At the DFT (LDA) level, the (100) surface of MgMnSi [P4/nmm] (9.5 Å film) (remark: doubtful: it includes the strain energy of another functional's geometry) shows a γ$_{surf}$ of 1.91 J/m^2.
At the SCAN+rVV10 level, As substituting for Pb in alpha-PbO [P4/nmm] (1 in 16) (remark: doubtful: it includes the strain energy of another functional's geometry) shows a substitutional energy of 1.09 eV.
According to PET-OMat-S (machine-learned potential), AgAuPd$_{10}$ [No. 123] has a V/N of 15.7 Å³ per atom.
According to BEEF-vdW, Al$_{6}$MnSi$_{2}$ [No. 189] has an average DOS within approximately ±0.2 eV of the Fermi level of 0.323 states/eV per atom.
At the MS-B86bl level, Hf2Ti2P5 [C2/m] shows an average DOS within approximately ±0.4 eV of the Fermi level of 0.353 states/eV per atom and an alloy formation enthalpy from the I4/m parent compounds Ti$_{4}$P$_{5}$ and Hf$_{4}$P$_{5}$ of 19.84 meV per atom.
According to HSE06+D3(BJ), Bi4STe5 [P1] has a calculated maximum bandgap in the neighbourhood of the Fermi energy of 0.889 eV and a calculated energy gap between occupied and unoccupied states of 0.889 eV.
According to DFT-PBEsol, a neutral Fe-on-Ir antisite in MgFeIr2 [P4/mmm] (32-atom cell) has an average DOS within approximately ±0.4 eV of the Fermi level of 0.883 states/eV per atom, a spin polarization around the Fermi energy of -1.25 %, a total magnetic moment per cell of 1.961 μB and a maximum site-projected spin moment of 2.266 μB.
According to DFT-r2SCAN, the neutral V$_\text{Si}$ defect in NSi$_{3}$Ta$_{5}$ [No. 193] (periodic cell with 36 atoms) has an average DOS within approximately ±0.4 eV of the Fermi level of 0.396 states/eV per atom.
According to DFT-PBEsol, the C$_\text{B}$ defect in BPt$_{2}$Sr [No. 153] (1 out of 9) has an average DOS within approximately ±0.4 eV of the Fermi level of 0.348 states/eV per atom.
According to PET-MAD-S 1.6 (machine-learned potential), CaMgSe$_{2}$ [No. 38] has an enthalpy of formation of -1.78 eV/atom.
According to DFT-PBEsol, Mn substituting for Ti (5-fold site) in Ti2Ge [P4/nmm] (1 in 16) has a lattice constant a of 3.643 Å, a lattice parameter c of 7.095 Å, a ⟨d$_{NN}$⟩ (dopant site, 5-fold coordination) of 2.606 Å and a relative change in volume per atom of -0.756 %.
At the DFT-HSE06 level, the (11$\bar{2}$0) Cu$_{2}$NiRh surface [No. 166] (d$_{slab}$ = 6.4 Å) shows a total magnetic moment per atom of 0.44 μ_B/atom.
According to DFT-PBEsol, the (111) SrTl$_{3}$ surface [No. 221] (d$_{slab}$ = 11.3 Å) (remark: doubtful: the cells may differ in a second way, such as a distortion that only some of them made, so their differences needn't come from the stated change) has a work function Φ of 3.33 eV.
According to DFT-HSE06, Ca$_{12}$O$_{4}$SiSn$_{3}$ [No. 229] has an optical absorption threshold at 10 per micron of 0.650 eV, an optical reflectivity at a wavelength of 589 nm of 33.32 %, a n at 589 nm of 2.936, a k (589 nm) of 1.456, a n at 193 nm of 1.219 and a k (193 nm) of 1.579.
According to DFT-PBEsol, the Sn$_\text{S}$ defect in AsCu$_{3}$S$_{4}$ [No. 121] (1 out of 16) has a substitutional energy of 1.06 eV.
At the DFT-HSE06 level, the neutral V$_\text{Ir}$ defect (site 2 of 2) in BaIr [No. 194] (periodic cell with 32 atoms) shows an average DOS within approximately ±0.4 eV of the Fermi level of 0.914 states/eV per atom.